| Formula | Space group | Method | Result |
|---|---|---|---|
| monoclinic Ag2Cu2Cl5 | P2_1/m, No. 11 | r²SCAN+rVV10 shifted to the HSE06 gap | RI at 589 nm (13° from the c axis) 1.88; index of refraction at 17° to the a-axis for a wavelength of 589 nm 2.34; refractive index for 589 nm light polarised at an angle of 14° to the b-axis 3.11 |
| rhombohedral K3Tl3PbO8 | R-3m, No. 166 | r²SCAN shifted to the HSE06 gap | ordinary refractive index at 589 nm 2.22; refractive index along the c axis at 589 nm 2.04 |